First-principles data

| Compound | Space group | Functional | ρ_calc [g/cm^3] | Energy relative to the most stable decomposition products [meV/atom] | Cohesive energy E_c [eV/atom] |
|---|---|---|---|---|---|
| monoclinic SrTlCs₂Br₅ | P2₁ | r2SCAN meta-GGA | 4.05 | 47 | 3.22 |